Calculated properties

We ran r2SCAN meta-GGA on orthorhombic Zr2TiRh2In3 (space group Amm2, No. 38) and found that its states at the Fermi level per eV per atom of its element (Zr 4d) is 0.46, its states at the Fermi level per eV per atom of its element (Ti 3d) is 0.69, its states at the Fermi level per eV per atom of its element (Rh 4d) is 0.33, its states at the Fermi level per eV per atom of its element (In 5s) is 0.021 and its states at the Fermi level per eV per atom of its element (In 5p) is 0.20.
We ran r2SCAN meta-GGA on rhombohedral Y2SeF4 (space group R-3m, No. 166) and found that its r2SCAN gap without the coupling is 3.76 eV.
When NaLiMgO2 (space group P3m1) is calculated with r2SCAN meta-GGA, the mean Bader basin volume (Na) is 8.2 Å³, the mean Bader basin volume (Li) is 2.9 Å³, the mean Bader basin volume (Mg) is 5.1 Å³ and the mean Bader basin volume (O) is 19.0 Å³.
We ran r2SCAN meta-GGA on IrO2F (space group Cc) and found that its absorption of a small sphere in water (400 to 700 nm) is 22 μm²/μm³ and its absorption of a small sphere in water (700 to 1350 nm) is 11 μm²/μm³.
When YGe2TaO8 (space group I-4m2) is calculated with r2SCAN meta-GGA, the electrons per atom (filled shells, Y 4d) is 1.1, the band centre from the valence band top (filled shells, Y 4d) is -2.60 eV, the electrons per atom (filled shells, Ge 4s) is 0.5, the band centre from the valence band top (filled shells, Ge 4s) is -6.80 eV, the electrons per atom (filled shells, Ge 4p) is 0.9 and the band centre from the valence band top (filled shells, Ge 4p) is -3.82 eV.
When cubic ZrCoRhAl (space group F-43m, No. 216) is calculated with r2SCAN meta-GGA, the shear modulus is 82.1 GPa, the Young's modulus is 213 GPa, the Poisson ratio is 0.29, the density is 7.78 g/cm³, the hydrostatic bulk modulus is 173 GPa and the universal anisotropy index is 0.11.
We ran r2SCAN meta-GGA on SrLaZn (space group I4mm) and found that its mean Bader charge (Sr) is 1.07 e, its mean Bader charge (La) is 0.46 e and its mean Bader charge (Zn) is -1.52 e.
We ran r2SCAN meta-GGA on tetragonal NbFeAl2 (space group P4/mmm, No. 123) and found that its field gradient Vzz (Nb) is 3.28 ×10²¹ V/m², its field gradient's asymmetry (Nb) is 0.00, its quadrupole coupling size (Nb) is 25.3 MHz, its highest NQR line (Nb) is 4.22 MHz, its field gradient Vzz (Fe) is 3.77 ×10²¹ V/m² and its field gradient's asymmetry (Fe) is 0.00.
We ran r2SCAN meta-GGA on monoclinic Ni2Rh3Cu (space group C2/c, No. 15) and found that its resistivity times mean free path along worst axis is 13.0 ×10⁻¹⁶ Ω m² and its spin polarisation of current is 1 %.
When monoclinic RhPd2Pt6 (space group C2/m, No. 12) is calculated with r2SCAN meta-GGA, the magnetic moment is 0.49 μB per atom.
We ran r2SCAN meta-GGA on orthorhombic CdZn4Se4S (space group Imm2, No. 44) and found that its elastic constant (C11) is 106 GPa, its elastic constant (C12) is 31.7 GPa, its elastic constant (C13) is 52.9 GPa, its elastic constant (C22) is 108 GPa, its elastic constant (C23) is 53.7 GPa and its elastic constant (C33) is 87.1 GPa.
We ran r2SCAN meta-GGA on triclinic copper(II) hexafluorotitanate (space group P-1, No. 2) and found that its energy above hull is 0.0 meV/atom, its cohesive energy is 4.71 eV/atom and its density is 3.70 g/cm³.